Computed values

[r²SCAN+D3(BJ)] ScBiSe2Cl2 (space group Cm, monoclinic): mean bond length at the Bi site for 6-fold coordination = 2.894 Å, mean bond length at the Sc site for 6-fold coordination = 2.637 Å
[GGA-PBEsol] In2Bi3SbTe2 (space group P1, triclinic): mean bond length at the Bi site for 6-fold coordination = 3.212 Å
[r²SCAN+D3(BJ)] In5BiS2Se2Te5 (space group Cm, monoclinic): mean bond length at the Bi site for 6-fold coordination = 2.951 Å, mean bond length at the In site for 6-fold coordination = 2.964 Å
[rVV10] BiSb3S4Te2 (space group Cm, monoclinic): mean bond length at the Bi site for 6-fold coordination = 2.893 Å, mean bond length at the Sb site for 6-fold coordination = 2.953 Å
[r²SCAN] In6Bi3Te2Se (space group C2/m, monoclinic): mean bond length at the Bi site for 6-fold coordination = 3.095 Å
[r²SCAN] Na3BiSb2Te6 (space group C2/m): mean bond length at the Bi site for 6-fold coordination = 3.149 Å, mean bond length at the Sb site for 6-fold coordination = 3.094 Å